Computed values

| crystal | symmetry | system | theory | remark | result |
|---|---|---|---|---|---|
| γ-InSe (R3m) with Zn on 6.25% of the In sites (1.1×10²¹ cm⁻³) | - | bulk layered crystal, periodic array of neutral dopants, site beside 3 Se and 1 In (in its layer's lower half, along z), at the undoped r2SCAN+rVV10 lattice, site symmetry 3m, no spin-orbit coupling | TASK on r²SCAN+rVV10 geometries | not checked against measurements; another form is close in energy, and other methods may prefer it; the mass is rough, as the band is strongly mixed | band velocity relative to the undoped band's (corrected for the array's band folding, at the Fermi surface) 1.03 |
| gas-phase ligand-exchange reaction MoBr₄ + SiH₂Cl₂ → MoHBr₃ + SiHBrCl₂ | - | - | transition-state theory with Eckart tunneling on PBE0-D3(BJ)//ωB97X-D3(BJ) | not checked against measurements; part of the path wasn't followed, so the barrier may be higher | log10 of the rate constant in cm³ molecule⁻¹ s⁻¹ (100 °C, high-pressure limit) -25.9; log10 of the rate constant in cm³ molecule⁻¹ s⁻¹ (200 °C, high-pressure limit) -23.5; log10 of the rate constant in cm³ molecule⁻¹ s⁻¹ (300 °C, high-pressure limit) -22.0; log10 of the rate constant in cm³ molecule⁻¹ s⁻¹ (400 °C, high-pressure limit) -20.8 |
| ZnTe | F-43m | Sc on Zn's site, with the pure elements as reservoirs | HSE | a hybrid suits this metal reservoir poorly; not checked against measurements | formation energy with Fermi level in mid gap -0.58 eV; most stable charge with Fermi level in mid gap 1 e; formation energy with Fermi level at valence band top (charge +1) -1.74 eV; formation energy with Fermi level at valence band top (charge 0) -0.02 eV |
| bare Al(111) | - | band of the Al-F stretch of F bonded to Al and Mo (mixed with the Mo-F stretch of F bonded to Mo; the higher in wavenumber of 2 such; one mode per cell) at the reacting site after the step MoF6 → MoF5* + F*, 1.1 nm² cell | GGA-PBEsol | the product may have lower forms | mean length of the stretching bonds 1.778 Å |
| hexagonal TaN (tantalum(III) nitride) | P-62m, hexagonal | interstitial silicon atom (Siᵢ) | PBEsol on r²SCAN geometries | not checked against measurements; may not be converged with the cell's size; it pushes an atom of N off its site | solution energy (against bulk Si) 6.39 eV |
| an extra Y atom in amorphous sp²-bonded BN | - | Fermi level at mid-gap | r²SCAN | not checked against measurements; the glass is a bond-switching model | most stable charge state 1 e |
| reaction of Y(OH)F(H₂O)–OY(OH)₂(H₂O) (model compound for Y₂O₃) with HF and the H₃O⁺ ion that cleaves the Y–O linkage in water | - | 3 further explicit waters, etchant at 1 mol/L, its parts already together, a path on which the metal first binds the new group | ωB97M-V/C-PCM//B3LYP-D4 | this method missed its lab check; the metal has fewer neighbors than in many solids, so may react far more easily than its film; the metal may hold too few waters; ωB97M-V's barriers on metals are below measured ones; forms with a further bridge, which can be much lower, were left out | Gibbs energy barrier at 25 °C (largest rise from the reactants or any minimum reached first) 62.0 kJ/mol; log10 of the Eyring rate per bond in s⁻¹ (25 °C, 1 mol/L of preassociated etchant) 1.9 |
| ZnO (P63mc) with Mn on 1.39% of the Zn sites (5.9×10²⁰ cm⁻³) | - | periodic array of neutral dopants, at the undoped r2SCAN lattice, no spin-orbit coupling | r²SCAN | not checked against measurements | calculated mean energy of the lowest majority-spin Mn d level in the gap (above the valence band edge) 0.070 eV; calculated bottom of the lowest majority-spin Mn d level in the gap (above the valence band edge) 0.07 eV; calculated top of the lowest majority-spin Mn d level in the gap (above the valence band edge) 0.080 eV; filling of the lowest majority-spin Mn d level in the gap 100 %; share on Mn of the lowest majority-spin Mn d level in the gap 64 % |
| a Si dangling bond (backed by three C) with N in place of the Si near the interface of SiO2 on the polar faces of 4H-SiC (model 2) | - | 0.8 Å into the 4H-SiC from interface 1, the Si face, (0001), of 4H-SiC against SiO2 | r²SCAN | one site in one model; one charge is only metastable; the same calculation in HSE06 missed its lab check | transition level above valence band of 4H-SiC (0/-1) 2.68 eV; transition level above valence band of 4H-SiC (-1/-2) 3.04 eV |
| yttrium at the Σ13 (320)[001] symmetric tilt boundary of face-centered cubic Cu | - | one solute atom per 0.69 nm² | r²SCAN | only its sign was checked against measurements | Rice-Wang change in the work of separation per solute atom (negative if embrittling) (solute at its most stable site on either fracture surface) -0.41 eV; change in the work of separation per area (solute at its most stable site on either fracture surface) -0.09 J/m² |
| aqueous Si-C bond cleavage of SiF₃-CH=CH₂ by HF₂⁻ (cluster model of an as-deposited or plasma-treated low-k film) | - | 3 further explicit waters, etchant at 1 mol/L, associative path | PBE0-D3(BJ)/SMD//B3LYP-D4 | this method missed its lab check | Gibbs energy of the reactant complex relative to the separated reactants (25 °C) 29.1 kJ/mol; Gibbs energy of the first intermediate relative to the separated reactants (adduct, 25 °C) -3.2 kJ/mol; Gibbs energy of the second transition state relative to the separated reactants (Si-F forms and H transfer, 25 °C) 31.8 kJ/mol; Gibbs energy of the second intermediate relative to the separated reactants (adduct, 25 °C) 22.7 kJ/mol; Gibbs energy of the third transition state relative to the separated reactants (Si-C breaks and H transfer, 25 °C) 81.2 kJ/mol; Gibbs energy of the product complex relative to the separated reactants (25 °C) -113.0 kJ/mol |
| hexagonal germanium(IV) oxide | - | interstitial hydrogen atom (Hᵢ), net spin 1 μB at charge 0 and 0 μB at charge -1 | HSE | one charge is never the lowest (negative U); such energies were too low in their lab check | vertical photoionization energy (electron release from charge -1) 3.77 eV; vertical emission energy if radiative (hole capture at charge -1) 1.81 eV |
| interstitial H atom near the interface of a SiO₂ layer on Ge(001) | - | 7.2 Å into the Ge from interface 2, bonded to 2 Ge at charge +1, bonded to 1 Ge at charge -1 | r²SCAN | one site in one model; shallow levels aren't counted | stable charge with the Fermi level at the VBM of Ge 1 e; stable charge with the Fermi level at the CBM of Ge -1 e |
| NbSi2 | P6222 | free-standing 1.62 nm thick (10-10) film, 23 atomic layers, both faces Si-terminated and cut 0.66 Å above the next Si layer | r²SCAN | not checked against measurements | excess energy over the bulk crystal (0 K, surplus atoms referred to diamond Si) 0.223 eV/atom; excess energy per nominal surface area (0 K, surplus atoms referred to diamond Si) 1.97 J/m² |
| tetragonal TaTiN₂ | I4₁/amd, tetragonal | antimony replacing tantalum (Sb_Ta), an ordered alloy | RPBE on r²SCAN geometries | not checked against measurements | solution energy (against bulk Sb and bulk Ta) 5.98 eV |
| aqueous cleavage of the Si-O bond of Si(C(CH3)3)(CH3)2-OSiH3 (a cluster model of a silylated oxide or low-k film) by F⁻ | - | 3 further explicit waters, etchant at 1 mol/L, associative path | ωB97M-V/SMD//B3LYP-D4 | this method missed its lab check; the change with temperature is unreliable | Gibbs energy barrier at 80 °C (largest rise from the reactants or any minimum reached first) 118.0 kJ/mol; log10 of the Eyring rate per bond in s⁻¹ (80 °C, 1 mol/L of etchant) -4.6 |